Computed values

With DFT (r2SCAN), we obtain for a (111) slab of Co2Cs3F9 in C2/c a surface energy of 0.21 J m⁻².
Calculations on the (11-20) surface of θ-Ni2Si in P63/mmc (no spin) with DFT (r2SCAN) yield a surface energy of 1.83 J m⁻².
Calculations on a (10-12) slab of CuS7SnTb3 in P6_3 with DFT (r2SCAN) (remark: may be polar) yield a surface energy of 0.73 J m⁻².
With DFT (r2SCAN), we obtain for a (01-15) slab of AuS2Sc in R-3m a surface energy of 0.55 J m⁻².
Calculations on a (11-20) slab of CaIn6Ni4 in P-6m2 (without spin polarization) with DFT (r2SCAN) yield a surface energy of 0.97 J m⁻².
Calculations on the (105) surface of V4Zn in I4/mmm with DFT (r2SCAN) yield a surface energy of 2.28 J m⁻².
With DFT (r2SCAN), we obtain for the (210) surface of double perovskite Ba2ScNbO6 in Fm-3m a surface energy of 1.32 J m⁻².
Calculations on a (0001) slab of ISb2Te in R-3m with r2SCAN+rVV10 yield a surface energy of 0.15 J m⁻².
Calculations on a (112) slab of Cu2PTi in I4_1/amd with DFT (r2SCAN) yield a surface energy of 1.48 J m⁻².
Calculations on the (01-15) surface of YFe2Al in R-3m with DFT (r2SCAN) yield a surface energy of 1.70 J m⁻².
Calculations on a (210) slab of Co2FeMn in Fm-3m with DFT (r2SCAN) yield a surface energy of 2.66 J m⁻².
With DFT (r2SCAN), we obtain for a (100) slab of rock salt CdO a surface energy of 0.77 J m⁻². Experiment gives CdO (Fm-3m) a mean surface energy of 0.5 J/m² (rough surface enthalpy from heat of dissolution of powder, heat of solution calorimetry).
With DFT (r2SCAN), we obtain for a (100) slab of half-Heusler IrSbZr a surface energy of 1.97 J m⁻².
With DFT (r2SCAN), we obtain for a (01-12) slab of Fe3MnZr2 in R-3m a surface energy of 2.41 J m⁻².
Calculations on a (101) slab of RhZr5 in Cmcm with DFT (r2SCAN) yield a surface energy of 1.63 J m⁻².
Calculations on the (101) surface of Ga2SiSe in I-42d with r2SCAN+rVV10 (remark: may be polar) yield a surface energy of 0.98 J m⁻².
Calculations on a (110) slab of HfRh3Zr2 in Immm with DFT (r2SCAN) yield a surface energy of 1.94 J m⁻².
With DFT (r2SCAN), we obtain for a (10-14) slab of Ba3O4Zn in R-3c a surface energy of 0.66 J m⁻².
Calculations on a (11-20) slab of LiPSr in P6_3/mmc with DFT (r2SCAN) yield a surface energy of 0.78 J m⁻².
Calculations on a (010) slab of MoP2 in Cmc2_1 with DFT (r2SCAN) yield a surface energy of 1.38 J m⁻².
With DFT (r2SCAN), we obtain for a (311) slab of Ag3RbTe2 in C2/m a surface energy of 0.30 J m⁻².
With DFT (r2SCAN), we obtain for a (111) slab of Mg3Ru2 in P4_132 a surface energy of 1.59 J m⁻².
Calculations on a (01-18) slab of C3Hf4N in R-3m with DFT (r2SCAN) yield a surface energy of 1.81 J m⁻².
With DFT (r2SCAN), we obtain for a (100) slab of Al2MgTe4 in I-4 a surface energy of 0.45 J m⁻².